DFT results

r²SCAN+rVV10 gives tetrakis(dimethylamido)hafnium adsorbed on a full inhibitor layer of pinacolborane (bound by HBpin + H* → BC6H12O2* + H2; 3.3 per nm²), less one molecule per cell, on OH-terminated amorphous HfO2 (6.7 OH nm⁻²) (1.19 nm² supercell) (remark: one patch of a glass that a learned potential made) a minimum adsorbate–surface H–H distance of 2.12 Å, a precursor Hf height relative to the top of the undisturbed layer (highest heavy atom) of -0.1 Å and a Q_Bader(adsorbate) of 0.01 e. r²SCAN+rVV10 predicts that H2 adsorbed on Cu2O(100) with 5.6 bridging OH per nm² (a model of copper's native oxide), carrying the product of Ru(cymene)(chd) → C16H21Ru* + H* (by C-H scission, and then H2O leaves to the gas, taking the surface's OH with it) (1.43 nm² supercell) (remark: the precursor's own reaction is doubtful) has a minimum adsorbate–surface H–H distance of 2.17 Å and a Q_Bader(adsorbate) of 0.00 e. r²SCAN+rVV10 gives H2 adsorbed on a full inhibitor layer of butanethiol (bound by BuSH → C4H9S* + H*; 5.1 per nm²) on bare C54-phase TiSi2(001) (1.57 nm² supercell) (remark: the slab has a lower form) a minimum adsorbate–surface H–H distance of 2.70 Å and a Q_Bader(adsorbate) of 0.00 e. r²SCAN+rVV10 gives H2 adsorbed on a full inhibitor layer of trimethoxy(propyl)silane (bound by Si(nPr)(OMe)3 + H* → SiC5H13O2* + CH4O; 2.0 per nm²) on amorphous WO3 slab with a surface OH density of 4.1 per nm², modeling the native oxide on tungsten (1.46 nm² supercell) (remark: one patch of a glass that a learned potential made) a minimum adsorbate–surface H–H distance of 2.52 Å and a Q_Bader(adsorbate) of 0.00 e. r²SCAN+rVV10 predicts that H2 adsorbed on a full inhibitor layer of N,N-dimethylaniline (bound by PhNMe2 → C8H10N* + ½ H2; 2.0 per nm²) on bare W(110) (1.48 nm² cell) has a minimum adsorbate–surface H–H distance of 2.40 Å and a Q_Bader(adsorbate) of -0.01 e. r²SCAN+rVV10 predicts that tetrakis(tert-butoxo)hafnium adsorbed on OH-terminated 4H-SiC(0001) (one OH per surface Si atom) (1.80 nm² supercell) (remark: on the hexagonally stacked one of this polytype's two terraces) has a minimum adsorbate–surface H–H distance of 2.16 Å and a Q_Bader(adsorbate) of 0.03 e. r²SCAN+rVV10 predicts that H2 adsorbed on a full inhibitor layer of 1,3-dimethylimidazol-2-ylidene (bound by IMe → C5H7N2* + ½ H2; 3.4 per nm²) on clean Cu(111) surface (1.48 nm² supercell) has a minimum adsorbate–surface H–H distance of 2.51 Å and a Q_Bader(adsorbate) of -0.01 e. r²SCAN+rVV10 gives bis(ethylcyclopentadienyl)ruthenium adsorbed on GaN(0001) with 75% of the surface Ga atoms bearing OH and 25% bearing H2O (1.05 nm² supercell) (remark: the polar slab has an unscreened field; the slab has a lower form) a minimum adsorbate–surface H–H distance of 2.07 Å and a Q_Bader(adsorbate) of 0.02 e. r²SCAN+rVV10 gives tetrakis(dimethylamido)hafnium adsorbed on a full inhibitor layer of 3-hexyne (bound by hexyne + H* → C6H11*; 2.8 per nm²), less one molecule per cell, on wurtzite CoO(0001) with 5.7 bridging OH per nm² (a model of cobalt's native oxide) (1.40 nm² cell) (remark: it binds more strongly between the inhibitors) a minimum adsorbate–surface H–H distance of 1.86 Å, a precursor Hf height relative to the top of the undisturbed layer (highest heavy atom) of 0.9 Å and a Q_Bader(adsorbate) of 0.02 e. r²SCAN+rVV10 gives H2 adsorbed on AlN(0001), with NH2 on three in four of the top Al atoms and NH3 on the rest, carrying the product of N-H* + Ru(EtCp)(dmpd) → N-Ru(EtCp)* + Hdmpd (1.00 nm² supercell) (remark: the polar slab has an unscreened field; the precursor's own reaction is doubtful) a minimum adsorbate–surface H–H distance of 2.58 Å and a Q_Bader(adsorbate) of 0.00 e. r²SCAN+rVV10 gives H2 adsorbed on a full inhibitor layer of pyridine (bound by pyridine → C5H4N* + ½ H2; 5.2 per nm²) on bare cubic TaN(100), distorted (1.54 nm² cell) (remark: its electronic state is in doubt; the ideal slab's distortion is peculiar to this cell) a minimum adsorbate–surface H–H distance of 2.61 Å and a Q_Bader(adsorbate) of 0.00 e. r²SCAN+rVV10 predicts that H2 adsorbed on hydroxylated monoclinic ZrO2(-111), with 4.5 bridging OH per nm², carrying the product of O-H* + Mo(MeCp)(CO)2(NO) → O-Mo(CO)2(NO)* + MeCpH (1.33 nm² supercell) (remark: the reference surface relaxed to a lower form) has a minimum adsorbate–surface H–H distance of 2.44 Å and a Q_Bader(adsorbate) of 0.00 e.